DFT results

With GGA-PBEsol, we obtain for a 2D sheet of Ga2PBr a mean distance to the nearest neighbour of 2.444 Å, a height between the outermost atoms of 8.698 Å, a lattice constant a of 3.578 Å, a lattice constant b of 4.905 Å and a mean distance from Ga to its 4 nearest neighbours of 2.480 Å. Calculations on monoclinic W3Mo4(110) surface (C2/m) (12.9 Å slab) with optB88-vdW yield a calculated band gap of 0.00 eV. With MACE-MPA-0 (machine-learned potential), we obtain for the point defect Hf_{Ti} in β-titanium tribromide (1 out of 6) (remark: doubtful: it includes the strain energy of another functional's geometry) a substitution energy of -0.78 eV. With r2SCAN meta-GGA, we obtain for the (11-20) surface of NbTiN2 (P3m1) (6.4 Å film) a work function of 3.42 eV. With GGA-PBE, we obtain for rhombohedral CuZn(11-20) surface (R-3m) (7.8 Å slab) (remark: doubtful: it includes the strain energy of another functional's geometry) a surface energy of 1.14 J/m2. In the lab, the (110) surface of GaAs (F-43m) shows an ionisation energy of 5.56 eV ((110) face). With DFT-LDA, we obtain for gallium arsenide(110) surface (6.1 Å slab) an ionization energy of 5.23 eV. With GGA-PBE, we obtain for the point defect V_{Te}^{×} (next to 3 Ti) in a sheet of TiZrPTe2 (35-site supercell) a density of states within about 0.4 eV of the Fermi level of 0.477 states/eV per atom. In the lab, bulk RbBr (rocksalt, Fm-3m) shows a band gap of 7.4 eV. Calculations on rock-salt rubidium bromide(110) surface (Fm-3m) (4.8 Å slab) with PBE0@PBE yield a calculated smallest direct gap of 5.921 eV. With PET-OMAD-S (machine-learned potential), we obtain for the point defect Be_{Al}^{×} in monoclinic Be4CuAl (Cm) (in-plane strain: -4.5% biaxial, plane: (110), cell size: 36 atoms, μi = μi(pure element)) a defect formation energy of -0.13 eV. Calculations on a 2D sheet of hexagonal gallium telluride (P6_3/mmc) (2-layer slab) with PBE+D3(BJ) yield an electron affinity of 4.06 eV. With revPBE, we obtain for tetragonal Na2BrF (P4/mmm) a calculated band gap of 4.50 eV. With WC, we obtain for monoclinic Co2Al5(100) surface (C2/m) (8.4 Å slab) a density of states within about 0.2 eV of the Fermi level of 0.422 states/eV per atom. When bulk LiCl (NaCl structure, Fm-3m) is measured, the band gap is 9.4 eV. With DFT-LDA, we obtain for B1 lithium chloride(110) surface (12.6 Å slab) a calculated band gap of 5.02 eV. With rev-vdW-DF2, we obtain for a neutral C interstitial in BaRh2 (Fd-3m) (24-atom cell) a density of states within about 0.4 eV of the Fermi level of 1.215 states/eV per atom. Calculations on the (110) surface of CaMgGe (F-43m) (4.8 Å film) with r2SCAN meta-GGA yield an electron affinity of 2.49 eV. With GGA-PBE, we obtain for tetragonal Mg2CdPbF8 (I4/mmm) a hole mass (harmonic mean over directions) of 2.608 m_e. With GGA-PBEsol, we obtain for the point defect N_{O} in monoclinic RbH2CdOI3 (Cc) (1 out of 4) a net spin moment of the cell of 1 μB. With GGA-PBE, we obtain for tetragonal BaSr2PbO (P4/mmm) (remark: doubtful) a density of 5.924 g/cm³, a lattice constant c of 5.409 Å and a mean distance from Ba to its 2 nearest neighbours of 2.705 Å. Calculations on rhombohedral Li2AgGe (R-3m) with r2SCAN meta-GGA yield a calculated band gap of 0.00 eV. Calculations on Bi substituting for Ti (site 1 of 2) in HfZrTi2S8 (Pm) (1 in 4) with PET-OMat-S (machine-learned potential) (remark: doubtful: it relaxed to a cell whose proportions differ from the given one's by over 8%) yield a substitution energy of 3.41 eV. With GGA-PBEsol, we obtain for the (001) surface of tetragonal LaC2 (I4/mmm) (16.3 Å film) a density of states within about 0.2 eV of the Fermi level of 0.371 states/eV per atom. Calculations on a 2D sheet of rhombohedral magnesium indium selenide (R-3m) (2-layer slab) with DFT-LDA yield a calculated smallest direct gap of 0.343 eV. Calculations on rhombohedral Mg2CdZn2S5 (R3m) with GGA-PBEsol yield an elastic constant C13 of 43.76 GPa, an elastic constant C33 of 114.3 GPa and an elastic constant C44 of 18.43 GPa. Calculations on Cl substituting for Se (site 4 of 4) in Ga2SeS (P3m1) (1 in 12) with PBE+D3(BJ) (remark: doubtful) yield a net spin moment of the cell of 0.171 μB and a largest spin moment on one atom of 0.011 μB.